DFT results

With CHGNet 0.3.0 (machine-learned potential), we obtain for orthorhombic FeNiB2 (No. 31) (under uniaxial strain of +1.5% in the [100] direction) a volume of 8 Å³ per atom.
Calculations on monoclinic ZrTi2N3 (No. 10) (under uniaxial strain of -2.4% in the [010] direction) with PET-OMAD-S (machine-learned potential) yield an energy relative to the unstrained cell of 6.006 meV/atom and a uniaxial stress, positive in tension of -8.079 GPa.
Calculations on orthorhombic Fe2PtCo (No. 47) with PW91 yield a net moment of 1.9 μB per atom.
Calculations on rhombohedral ZrWN2 (No. 166) (keeping the ZrTiN2 lattice) with DFT-PBE yield a calculated band gap of 0.0 eV.
Calculations on tetragonal ordered In0.4Ga0.6P (No. 119) with DFT-PBE yield an energy of formation of -0.3 eV per atom.
Calculations on cubic elemental magnesium (No. 225) with DFT-PBEsol yield a lattice constant a of 4.491 Å, a density of 1.782 g/cm³ and a mean distance to the nearest neighbour of 3.175 Å. When Mg (P63/mmc) is measured, the density is 1.74 g/cm³ (cast).
With rev-vdW-DF2, we obtain for gamma-gallium monoselenide (remark: without LO-TO splitting) a top optical phonon of 297 cm⁻¹. When GaSe (R3m) is measured, the highest zone-centre phonon is 307.4 cm⁻¹ (γ, single crystal, 298 K, A1 mode, Raman scattering).
Calculations on a 2D slab of ordered Hf0.5Ti0.5SeTe (-1.2% in-plane uniaxial strain perpendicular to the shortest lattice vector) with PET-OMat-S (machine-learned potential) yield an energy relative to the unstrained cell of 0.887 meV/atom and a uniaxial stress, positive in tension of -0.596 N/m.
Calculations on a 2D slab of BiSbSe3 (in-plane strain: +1.5%, biaxial) with DFT-PBE yield a mean electron mass of 0.11 electron masses.
Calculations on rhombohedral ordered Si0.5Ge0.5 (No. 160) (+1% equibiaxial strain in (0001), other strain components zero) with DFT-PBEsol yield a lowest optical phonon at the zone centre (negative if imaginary) of 85.51 cm⁻¹.
Calculations on O3-sodium cobalt oxide (pressure: 15 GPa) with GW (G0W0@PBE) yield a calculated smallest direct gap of 2.124 eV.
With DFT-PBEsol, we obtain for ferberite (ferrous tungstate) (No. 13) (under uniaxial strain of +2% in the [001] direction) (remark: doubtful) a density of states within about 0.4 eV of the Fermi level of 0.480 states/eV per atom and a spin polarisation near the Fermi level of -99.59 %.